Si2GeC2 (Cm, monoclinic) | PBEsol | calculated band gap 0.0 eV
SnGeO3 (P2_1/c, monoclinic) | HSE06 | calculated band gap 2.9 eV
(010) Zr6N5O surface (C2/m, monoclinic), 14.5 Å thick film | r2SCAN | mean distance to the nearest neighbour 2.218 Å | distance between the film's outermost nuclei 13.11 Å | shortest distance between two atoms 2.121 Å
Mg2VRh5B2 (P4/mbm), neutral Rh vacancy (14-fold site), 40-atom cell | r2SCAN+D3(BJ)-ATM (remark: doubtful: a label or description may not fit the structure that was computed) | density of states within about 0.4 eV of the Fermi level 0.360 states/eV per atom | spin polarisation near the Fermi level 27.14 % | net spin moment of the cell 3.633 μB | largest spin moment on one atom 1.131 μB
Cs4OBr2 (I4/mmm, tetragonal) | PBEsol (remark: doubtful) | hole mass (harmonic mean over directions) 0.932 m_e
intermetallic NiAgCu5 (I4mm, tetragonal) | HSE06 | calculated band gap 0.0 eV
Sr5O4 (I4/m) | r2SCAN+D3(BJ)-ATM | formation energy -2.6 eV per atom
intermetallic Hf4PtPd (P4/mmm, tetragonal) | v2-sregTM | density of states within about 0.4 eV of the Fermi level 0.618 states/eV per atom
BaPbFeNbO6 (F-43m, cubic) | r2SCAN | largest spin moment on one atom 4.129 μB | energy of mixing from Ba2FeNbO6 and Pb2FeNbO6 in the Fm-3m structure 0.751 meV/atom
SbTe5 (P2/m, monoclinic) | LDA | density of states within about 0.4 eV of the Fermi level 0.454 states/eV per atom
yttrium bromide YBr3 (R-3, rhombohedral), freestanding sheet, layer count 4 | r2SCAN+D3(BJ)-ATM | electron affinity 3.4 eV
intermetallic MgTi5Ni6 (Immm, orthorhombic) | MACE-MPA-0 (machine-learned potential) | bulk modulus 129 GPa
manganese tin nitride Mn3SnN (Pm-3m, cubic), substitutional C impurity at the N site (C(N)), substituted fraction x = 1/7 | PBEsol | substitution energy 0.7 eV
(001) intermetallic Sr2Au surface (Pnnm, orthorhombic), 4.5 Å thick film | r2SCAN+SOC | work function 2.8 eV
Zn2TiO4 (P4322), V substituting for Ti, 1 in 4 | r2SCAN+D3(BJ) | calculated widest gap near the Fermi level 1.221 eV | calculated gap between filled and empty levels 0.839 eV [lab value: undoped Zn2TiO4 (cubic inverse spinel, Fd-3m): optical gap 3.44 eV (direct Tauc plot, phase assigned within multiphase powder, diffuse reflectance Tauc plot)]
vanadium molybdenum chromium nitride VMo2CrN4 (P3m1, trigonal) | HSE06 | calculated band gap 0.0 eV
PtPd2Te3Se3, freestanding sheet | r2SCAN (remark: doubtful) | ionization potential 4.9 eV
nickel zirconium germanide Ni2ZrGe2 (I4/mmm, tetragonal) | r2SCAN | lattice constant a 3.836 Å | lattice constant c 9.952 Å | density 8.023 g/cm³ | mean distance to the nearest neighbour 2.438 Å | shortest distance between two atoms 2.306 Å
Y2Zn2In (P4/mbm), neutral C interstitial, 30-atom cell, from the pure elements | LDA (remark: doubtful: it includes the strain energy of another functional's geometry) | formation energy 0.9 eV
ScAg3As2O8 (C2/m, monoclinic) | r2SCAN | formation energy -1.5 eV per atom
strontium platinum gallium germanide SrPt2GaGe (P4/nmm, tetragonal), (100) surface plane, 8.6 Å thick film | HSE06 (remark: doubtful: it includes the strain energy of another functional's geometry) | surface energy 0.9 J/m²
Sr4Zn4BiAs3F4 (I4mm, tetragonal) | PBEsol | transverse speed of sound in a polycrystal 2.114 km/s | elastic Debye temperature 260.6 K
Sc2Ti2SiGe (Imma) | revTPSS | density of states within about 0.4 eV of the Fermi level 0.887 states/eV per atom
Ti6C2O (P4_2/mnm, tetragonal) | MACE-MPA-0 (machine-learned potential) | shear modulus (Hill average) 102.9 GPa | Young's modulus (Hill average) 264.9 GPa | elastic constant C11 307.1 GPa | elastic constant C12 182.9 GPa | elastic constant C13 130.3 GPa | elastic constant C33 366.9 GPa
intermetallic Y2Pt3ZnGa4 (C222, orthorhombic), substitutional Ni impurity at the Pt site (Ni(Pt)) (4-fold site), substituted fraction x = 1/9 | PBEsol | density of states within about 0.4 eV of the Fermi level 0.493 states/eV per atom
intermetallic SrCaPd4Sn2 (P-6m2, hexagonal) | r2SCAN | density of states within about 0.4 eV of the Fermi level 0.474 states/eV per atom
WMoPd4 (P4/mmm), Ta substituting for W, 1 in 9 | MACE-MPA-0 (machine-learned potential) | substitution energy -0.9 eV
(010) intermetallic V2FePt3 surface (Cmmm, orthorhombic), 22.6 Å thick film | r2SCAN (remark: not the ground state; doubtful: the cells may be in different spin or electronic states, so their differences needn't come from the stated change) | surface energy 2.5 J/m²
β-InSe, substitutional Ir impurity at the In site (Ir(In)), substituted fraction x = 1/16 | DD-r2SCANH (remark: doubtful) | calculated gap between filled and empty levels 0.000 eV | net spin moment of the cell 0.500 μB | largest spin moment on one atom 0.302 μB
intermetallic Co3CuNi (Cm, monoclinic) | r2SCAN | density of states within about 0.4 eV of the Fermi level 0.805 states/eV per atom | spin polarisation near the Fermi level -66.72 % | shear modulus (Hill average) 84.89 GPa | Young's modulus (Hill average) 223.3 GPa | largest spin moment on one atom 1.972 μB | energy of mixing from Co4Ni and Cu4Ni in the I4/m structure 65.36 meV/atom
ScAl3N4 (Amm2) | optB88-vdW | calculated widest gap near the Fermi level 3.010 eV | calculated gap between filled and empty levels 3.010 eV
LiO2Cl (P4_2/ncm, tetragonal), freestanding sheet, layer count 2 | HSE12s | calculated band gap 4.9 eV